PdAu3 (P6_3/mmc, no. 194), Li_Pd, 1/6 substitution by PBEsol (remark: doubtful) → substitution energy -1.21 eV
AgMnO4 (silver(I) permanganate) (P2_1/c, no. 14), (010) slab, film 12.5 angstroms in thickness by vdW-DF2 → electron affinity 6.04 eV
BaZrN2, slab cut parallel to the (100) plane, ~10 Å thick by r²SCAN → computed band gap 1.67 eV
Hf2InC (hafnium indium carbide) (R3m, no. 160), (11-20) slab, film 8.2 angstroms in thickness by r2SCAN+SOC → work function 3.38 eV
Fe4Se3S3 (R32, no. 155) by SevenNet-0 (machine-learned potential) → energy of formation -0.34 eV per atom
RuAl12 (001) surface (Im-3, no. 204), film 11.2 angstroms in thickness by HSE06 (remark: doubtful: it includes the strain energy of another functional's geometry) → surface energy 1.20 J/m²
FeNi6Ge (P4/mmm, no. 123), Mn_Fe, 1/4 substitution by r²SCAN → substitution energy -0.36 eV
ScNbB3 (Cmcm), (001) surface, 7.8 Å film by r2SCAN+D3(BJ) → work function 3.79 eV
Sr2CaRuO6 (P2_1/c, no. 14), Bi_Ru, 1/4 substitution by GAM (remark: doubtful: it includes the strain energy of another functional's geometry) → substitution energy -0.01 eV
CdSn4Se5, slab cut parallel to the (001) plane, slab thickness ca. 15 Å, Miller indices {100} referred to the underlying cubic lattice by vdW-DF3-opt1 → work function 4.42 eV
Ti2Ni12AlGa (I4/mmm, no. 139) by r²SCAN → volume 11.2 Å³ per atom
Nb2Pt3 (Immm), (001) surface, 7.1 Å film by r²SCAN → work function 5.37 eV
Nb5Se2 (I4/mmm, no. 139), two-dimensional (2D) nanosheet, thickness 1 layer by HSE06+D3(BJ) → density of states within about 0.2 eV of the Fermi level 0.597 states/eV per atom
La2Pt4Zn3Al (P-4m2, no. 115), neutral Zn_La, 30-atom host supercell by r²SCAN → mean outward shift of the defect site's first shell of neighbours -0.021 Å, largest shift of a host atom 0.099 Å
Ni6AuAg3In2 (P3m1, no. 156) by r²SCAN → energy of formation 0.11 eV per atom
Nb2BAs (P63/mmc) by optB88-vdW → density of states within about 0.4 eV of the Fermi level 0.310 states/eV per atom
Ba2Cu2BiS5 (C2/m, no. 12) by r²SCAN → volume 23.7 Å³ per atom
Ta3W2Mo (P4/mmm, no. 123) by r²SCAN → lattice constant a 3.225 Å, lattice constant c 9.683 Å, density 16.59 g/cm³, mean distance to the nearest neighbour 2.791 Å, mean distance from Ta to its 8 nearest neighbours 2.794 Å
MgRh6Si4 (P-6m2, no. 187), neutral Si_Rh (5-fold site), 33-atom host supercell, chemical potentials taken from the elemental phases by rSCAN (remark: doubtful: it includes the strain energy of another functional's geometry) → defect formation energy 1.46 eV
CaTi2O4 (Cmcm, no. 63), Lu_Ca, 1/6 substitution by PBEsol → substitution energy 0.20 eV
MgSc3Pd2 (P4/mmm, no. 123) by PBEsol → elastic constant C33 84.03 GPa, elastic constant C44 45.21 GPa, Poisson's ratio (Hill average) 0.298, longitudinal speed of sound in a polycrystal 4.900 km/s, transverse speed of sound in a polycrystal 2.630 km/s, elastic Debye temperature 327.8 K
SrZn3 (Pmmn), (100) surface, 4.3 Å film by r2SCAN+SOC → surface energy 0.86 J/m²
Zr5Ru6Al (C2/m, no. 12) by optB88-vdW → density of states within about 0.4 eV of the Fermi level 0.307 states/eV per atom
TaGe2 (tantalum digermanide) (P3_212, no. 153), Ni_Ge, 1/18 substitution by r²SCAN → lattice constant a 4.937 Å, lattice constant c 6.769 Å, mean distance from the doped site to its 10 nearest neighbours 2.702 Å, change in volume per atom -0.908 %